Computed values

Task: estimate the WC result for orthorhombic FeRuN₄ [P2₁2₁2, #18] (periodic 2/2 multilayer).
Answer: volume 8.2 A^3/atom

Q: What does OFR2 give for tetragonal ordered VCuAl₀.₅In₀.₅ [P4mm, #99] (periodic 1/1 multilayer)?
A: The D(E) averaged from about 0.4 eV below to about 0.4 eV above E_F is 0.571 states/eV per atom.